Computed values

We ran rev-vdW-DF2 on WNbSe2Te2 (No. 187) (remark: doubtful) and found that its D(E) averaged from about 0.4 eV below to about 0.4 eV above E_F is 0.500 states/eV per atom. We ran LAK on Zr substituting for Y in YRh3B (R-3m) (1 in 7) (remark: doubtful) and found that its D(E) averaged from about 0.4 eV below to about 0.4 eV above E_F is 0.474 states/eV per atom. When the Va_C^{0} defect (next to 6 Ta) in NbTa3C4 (No. 221) (32-atom cell) is calculated with PBE (remark: doubtful: the k-mesh, or the interpolation on it, may be too coarse), the D(E) averaged from about 0.4 eV below to about 0.4 eV above E_F is 0.355 states/eV per atom. When the Ru_Al^{0} defect in B2 AlRu (No. 221) (32-atom cell) is calculated with PBEsol, the D(E) averaged from about 0.4 eV below to about 0.4 eV above E_F is 0.814 states/eV per atom. When the Cu_Co defect in AlCo2Ta (No. 123) (6.25% Cu) is calculated with PBEsol, the D(E) averaged from about 0.4 eV below to about 0.4 eV above E_F is 0.708 states/eV per atom. We ran MS2 on PtBi2 (P31m) and found that its D(E) averaged from about 0.4 eV below to about 0.4 eV above E_F is 0.407 states/eV per atom. When the Co_i^{0} defect in Al9AuCoCa (No. 187) (24-atom cell) is calculated with PBE, the D(E) averaged from about 0.4 eV below to about 0.4 eV above E_F is 0.326 states/eV per atom. We ran PBEsol on In3AsSb2 (No. 164) and found that its D(E) averaged from about 0.4 eV below to about 0.4 eV above E_F is 0.481 states/eV per atom.